Within PBE, rhombohedral InGa$_2$AlSe$_6$ in R3 is found to have a formation energy of -0.50 eV/atom.

tetragonal Sn$_5$STe$_4$ in I4/mmm was studied in PBE, where its formation energy equals -0.28 eV/atom.

trigonal Mo$_2$SSe$_2$Te in P3m1 was studied in r²SCAN+D3(BJ), where its formation energy equals -0.68 eV/atom.

Within MACE-MPA-0 (machine-learned potential), trigonal TaCoRe in P3m1 is found to have a formation energy of 0.07 eV/atom.

Within PBE, trigonal GeSi$_3$O$_8$ in P312 is found to have a formation energy of -2.50 eV/atom.

Within MACE-MPA-0 (machine-learned potential), orthorhombic ZrTi$_2$VSi$_8$ in Pmm2 is found to have a formation energy of -0.51 eV/atom.

orthorhombic ZrTiSi$_2$ in Pmmm was studied in PBEsol, where its formation energy equals -0.60 eV/atom.

Within r²SCAN+rVV10, trigonal SnHf$_2$CGe$_2$ in P3m1 (remark: doubtful: it includes the strain energy of another functional's geometry) is found to have a formation energy of 0.22 eV/atom.

rhombohedral magnesium metasilicate (MgSiO$_3$) in R3c was studied in r²SCAN+rVV10, where its formation energy equals -2.92 eV/atom. Experiment gives MgSiO3 (orthoenstatite, Pbca) a formation enthalpy of -3.2052 eV/atom (298 K, calorimetry).

Within SevenNet-0+D3(BJ) (machine-learned potential), tetragonal BaSrZrSnO$_6$ in P4$_2$/mmc is found to have a formation energy of -2.87 eV/atom.

orthorhombic Na$_2$La$_2$Cr$_3$O$_{10}$ in Immm was studied in PBE+U, where its formation energy equals -2.58 eV/atom.

Cs2V2Sb2O7 in P-3m1 was studied in PBE+U, where its formation energy equals -2.09 eV/atom.

Within PBE, cubic manganese gallate (MnGa$_2$O$_4$) in Fd$\bar{3}$m is found to have a formation energy of -1.73 eV/atom.

trigonal Re$_2$SSe$_2$Te in P3m1 was studied in PBE+D3(BJ), where its formation energy equals -0.08 eV/atom.

Within r2SCAN, orthorhombic PbTaGe$_2$ in Pmm2 (remark: doubtful: it includes the strain energy of another functional's geometry) is found to have a formation energy of 0.66 eV/atom.

Within MACE-MPA-0 (machine-learned potential), cubic EuPbHfTiO$_6$ in F$\bar{4}$3m is found to have a formation energy of -2.99 eV/atom.